B2 IrZr by PBE => theoretical E_g 0.00 eV